First-principles data

crystal  space group  system  method  result
ZrNiCu2  P4/mmm  -  r2SCAN  density 8.15 g/cm³; energy above competing phases 286 meV/atom; cohesive energy 4.52 eV/atom; states at Fermi level 0.85 per eV per atom
Cu2ZnAs2  Cmcm  -  r²SCAN+rVV10  magnetic moment 0.00 μB per atom
Pd2Se3  P63/mmc  no spin  r²SCAN+rVV10  formation energy -0.29 eV per atom
FeF3  Pmma  -  r²SCAN+U  magnetic moment 0.00 μB per atom
CaSb4Te4  P-3m1  -  r²SCAN+rVV10  volume 32.4 Å³ per atom
rock-salt MnN  -  -  r2SCAN  density 6.23 g/cm³; energy above competing phases -97 meV/atom; cohesive energy 4.60 eV/atom; states at Fermi level 0.30 per eV per atom
CuVF4  P1  -  r²SCAN+U  volume 12.3 Å³ per atom
AuCr2SbO4  P3  -  r²SCAN+U+rVV10  size of the spin polarisation at Fermi level 2 %; lead of parallel spins over the best other order -70 meV per magnetic atom